First-principles data

Task: estimate the SevenNet-l3i5 (machine-learned potential) result for rhombohedral Sc3InO6 in R3, No. 146.
Answer: lowest optical phonon at the zone centre (negative if imaginary) 152.4 cm⁻¹

Q: What does r²SCAN give for MnFe5Pt6 in Cmmm (remark: not the ground state)?
A: The lowest optical phonon at the zone centre (negative if imaginary) is -93.84 cm⁻¹.

Task: estimate the SevenNet-l3i5 (machine-learned potential) result for Ru4NiAl5 in C2/m.
Answer: lowest optical phonon at the zone centre (negative if imaginary) 118.3 cm⁻¹

Task: estimate the PET-MAD-S 1.6 (machine-learned potential) result for monoclinic Cu4SnPbS4Se2 in Cm, No. 8.
Answer: lowest optical phonon at the zone centre (negative if imaginary) 43.67 cm⁻¹